With LDA+SOC, we obtain for a 2D form of niobium disulfide (P6<sub>3</sub>/mmc) (4 layers) a density of states within about 0.2 eV of the Fermi level of 0.844 states/eV per atom.
Calculations on a TaMoCN(11-20) slab (P3m1) (8.8 Å film) with r²SCAN (remark: doubtful) yield a density of states within about 0.2 eV of the Fermi level of 0.336 states/eV per atom.
With LDA, we obtain for a CoNiSi<sub>2</sub>(010) slab (Pmn2<sub>1</sub>) (15.6 Å film) a density of states within about 0.2 eV of the Fermi level of 0.557 states/eV per atom.
With RPBE, we obtain for CoAuGeSi (Pmn2<sub>1</sub>) a density of states within about 0.2 eV of the Fermi level of 0.387 states/eV per atom.
Calculations on WTiO4 (Cmmm) with r²SCAN yield a density of states within about 0.2 eV of the Fermi level of 0.590 states/eV per atom.
Calculations on a CoAgSn<sub>2</sub>(100) slab (Pmn2<sub>1</sub>) (3.9 Å film) with r²SCAN yield a density of states within about 0.2 eV of the Fermi level of 0.695 states/eV per atom.
Calculations on a Cu3Ti-type Cu<sub>3</sub>Sn(100) slab (8.5 Å film) with LDA yield a density of states within about 0.2 eV of the Fermi level of 0.263 states/eV per atom.
Calculations on a D024 HfPd<sub>3</sub>(0001) slab (P6<sub>3</sub>/mmc) (7.0 Å film) with r²SCAN yield a density of states within about 0.2 eV of the Fermi level of 0.357 states/eV per atom.
Calculations on a palladium silicide(10-10) slab (P-62m) (5.6 Å film) with PBE yield a density of states within about 0.2 eV of the Fermi level of 0.287 states/eV per atom.
Calculations on a PtPdSn<sub>8</sub>(100) slab (C222) (6.5 Å film) with PBE yield a density of states within about 0.2 eV of the Fermi level of 0.339 states/eV per atom.
Calculations on a NbZrN<sub>2</sub>(11-20) slab (P-6m2) (7.6 Å film) with PBEsol yield a density of states within about 0.2 eV of the Fermi level of 0.658 states/eV per atom.
With PBE+D2, we obtain for Heusler LiAg2Sn (Fm-3m) a density of states within about 0.2 eV of the Fermi level of 0.228 states/eV per atom and a mean Fermi velocity of 12.14 10⁵ m/s.
With WC, we obtain for a Fe<sub>3</sub>Ni<sub>2</sub>(001) slab (C2/m) (16.5 Å film) a density of states within about 0.2 eV of the Fermi level of 0.909 states/eV per atom, a spin polarisation near the Fermi level of -62.82 % and a largest spin moment on one atom of 2.825 μB.
Calculations on a 2D form of tantalum disulfide (R-3m) (2 layers) with PBEsol yield a density of states within about 0.2 eV of the Fermi level of 0.485 states/eV per atom.
With revPBE, we obtain for a TiAl<sub>2</sub>(010) slab (Cmmm) (12.2 Å film) a density of states within about 0.2 eV of the Fermi level of 0.471 states/eV per atom.
With LDA, we obtain for a (10-10) film of FeSi (about 7 Å thick, with Ge for the outermost Si) a density of states within about 0.2 eV of the Fermi level of 1.087 states/eV per atom, a spin polarisation near the Fermi level of -5.59 % and a largest spin moment on one atom of 1.037 μB.
Calculations on a 2D sheet of NbWTe4 (Pmn21, No. 31) (thickness of 4 layers) with PBE+D3(BJ) yield a density of states within about 0.2 eV of the Fermi level of 0.391 states/eV per atom.
Calculations on indium monotelluride (P6<sub>3</sub>/mmc) with PBE yield a density of states within about 0.2 eV of the Fermi level of 0.361 states/eV per atom.
With PBEsol, we obtain for CoAgAl<sub>2</sub> (P4/mmm) a density of states within about 0.2 eV of the Fermi level of 0.346 states/eV per atom, a mean Fermi velocity of 6.424 10⁵ m/s, a spin polarisation near the Fermi level of 6.04 %, a shear modulus (Hill average) of 61.08 GPa, a Young's modulus (Hill average) of 159.5 GPa and an elastic constant C11 of 237.2 GPa.
With PBEsol, we obtain for the (11-20) surface of L11 CoPt (R-3m) (9.3 Å film) a density of states within about 0.2 eV of the Fermi level of 1.247 states/eV per atom, a spin polarisation near the Fermi level of -64.14 % and a largest spin moment on one atom of 2.010 μB.
With LDA (VWN), we obtain for a sheet of 1T-TiSe2 (P-3m1) (5 layers) a density of states within about 0.2 eV of the Fermi level of 0.328 states/eV per atom.
With PBEsol, we obtain for 3R-calcium disilicide a density of states within about 0.2 eV of the Fermi level of 0.287 states/eV per atom and a mean Fermi velocity of 4.043 10⁵ m/s.
Calculations on the (110) surface of CoCuAl (F-43m) (9.7 Å film) with optB86b-vdW (remark: doubtful) yield a density of states within about 0.2 eV of the Fermi level of 0.692 states/eV per atom.
With PBEsol, we obtain for the (100) surface of WMoSi4 (C2/m) (3.9 Å film) a density of states within about 0.2 eV of the Fermi level of 1.166 states/eV per atom.